[G0W0@r²SCAN] trigonal As₂MnO₆ (P3̄1m, no. 162): least direct gap within one spin by G0W0 from r2SCAN = 4.25 eV, splitting of the conduction edge between the spins by G0W0 from r2SCAN = 0.00 eV, band gap by G0W0 from r2SCAN = 4.25 eV, splitting of the valence edge between the spins by G0W0 from r2SCAN = 0.00 eV
[G0W0@r²SCAN] elpasolite F₆FeKRb₂: least direct gap within one spin by G0W0 from r2SCAN = 8.49 eV, splitting of the conduction edge between the spins by G0W0 from r2SCAN = 1.65 eV, band gap by G0W0 from r2SCAN = 6.70 eV, splitting of the valence edge between the spins by G0W0 from r2SCAN = 2.03 eV